| compound | symmetry | system | theory | remark | quadrupole coupling eQVzz/h of ⁶⁹Ga [MHz] | net spin on the atom (in its Voronoi cell) [electrons] |
|---|---|---|---|---|---|---|
| wurtzite GaN | P63mc | Mn on Ga's site next to a vacancy of N, charge +1, spin 2, about Cs symmetry, nucleus: Ga with 4 N at 1.94 to 1.98 Å, 3.25 Å from the atom with the most spin | PBEsol on HSE06 geometries | - | 10.4 | 0.012 |
| beta-Ga2O3 | - | Be_Ga-V_O complex, charge 0, spin 1/2, on the Ga site with 4 O at a mean 1.84 Å and the O site with 3 Ga at a mean 1.91 Å, about Cs symmetry, nucleus: Ga with 4 O at 1.83 to 1.86 Å, 3.31 Å from the atom with the most spin, mean of 2 alike | PBEsol on HSE06 geometries | this charge is never the stable one | 15.8 | 0.008 |